Crystal & Symmetry & Theory & Colour CIELAB (L*) & Colour CIELAB (a*) & Colour CIELAB (b*) & Colour CIELAB (C*) \\
\hline
SrLa3Al8 & R3m, no. 160 & DFT-r2SCAN & 82 & -1 & 2 & 2 \\